First-principles data

According to rev-vdW-DF2, the reaction Si3H8* → SiH3SiH2* + SiH3* on Ni-terminated δ-Ni2Si(100) (axes b < a < c) precovered with 13.4 Si per nm² (surface cell area 1.05 nm²) (remark: the surface itself rearranges) has a transition-state Si–Si bond length for the bond being broken of 2.63 Å, an abs(ν_imag) at the TS, rigid slab of 88 cm-1, a net atomic Bader charges summed over the adsorbate in the transition state of -0.08 e and a ΔE_ZPE‡ for the forward reaction of -0.07 eV.